Calculated properties

TaFePtPd (I-4m2), (001)-plane biaxial strain: -2%; HSEsol; density of states within about 0.2 eV of the Fermi level: 0.336 states/eV per atom; spin polarisation near the Fermi level: -31.61 %; largest spin moment on one atom: 2.846 μB; energy relative to the unstrained cell: 13.73 meV/atom; mean in-plane stress, positive in tension: -7.853 GPa
CrIr3 (Pm-3m), -1.5% biaxial strain in the (110) plane; DFT (PBEsol); density of states within about 0.2 eV of the Fermi level: 0.699 states/eV per atom; mean Fermi velocity: 5.692 10⁵ m/s; spin polarisation near the Fermi level: 39.15 %; largest spin moment on one atom: 1.559 μB; energy relative to the unstrained cell: 15.67 meV/atom; mean in-plane stress, positive in tension: -12.71 GPa
Zr3NiO (Cmcm), (010)-plane biaxial strain: +1.5%; DFT (PBEsol); density of states within about 0.2 eV of the Fermi level: 0.677 states/eV per atom; energy relative to the unstrained cell: 6.372 meV/atom; mean in-plane stress, positive in tension: 4.246 GPa
Rb4GaBr5 (I4); hybrid DFT (HSE06); lowest optical phonon at the zone centre (negative if imaginary): 27.32 cm⁻¹
CsLiTeCl6 (P312), at p = 6 GPa; PET-MAD-S 1.6 (machine-learned potential); volume: 25.6 Å³ per atom
Ag2Ga2SSe3 (C2), +1.6% biaxial strain in the (001) plane; DFT-LDA (remark: without LO-TO splitting); top optical phonon: 339 cm⁻¹
NaO2Cl (Cmcm); DFT (PBEsol); mean electron mass: 0.98 electron masses
ZnAl4Sb4S (R3m); PET-OMat-S (machine-learned potential); elastic constant C44: 23.52 GPa; Poisson's ratio (Hill average): 0.276; longitudinal speed of sound in a polycrystal: 4.524 km/s; transverse speed of sound in a polycrystal: 2.518 km/s; elastic Debye temperature: 273.4 K